First-principles data

hexagonal WMoSe2S2 [P-6m2, hexagonal], 2/2 superlattice
functional: GFN1-xTB (tight binding)
remark: doubtful: it relaxed to a cell whose proportions differ from the given one's by over 8%
elastic constant C33: 90.31 GPa
elastic constant C44: 12.04 GPa
highest zone-centre vibration of the computed cell: 398.0 cm⁻¹
Poisson's ratio (Hill average): 0.251

tetragonal Hf2Ti2CN [I-4m2, tetragonal], 1/1 superlattice
functional: AM05
computed band gap: 0.00 eV

monoclinic PtRuNi2Ge4 [Pm, monoclinic]
functional: PET-OMat-S (machine-learned potential)
bulk modulus: 140 GPa

orthorhombic ZrTiGe2 [Pmma, orthorhombic]
functional: PBE
remark: doubtful: it includes the strain energy of another functional's geometry
formation energy: -0.51 eV/atom